First-principles data

At the DFT-r2SCAN level, amorphous Si82Mg12Ge6 oxide (remark: a learned potential made the glass) shows an εs of 4.55.
At the r2SCAN+rVV10 level, non-crystalline In20.2Ga18.2Zn2O59.6 (remark: a learned potential made the glass) shows a ρ of 6.194 g cm⁻³, a Young's modulus of elasticity of 113 GPa, a mean number of nearest neighbours around a cation of 5.15, a bond length averaged over all bonds of 2.046 angstrom and a formation energy per atom of -1.88 eV/atom.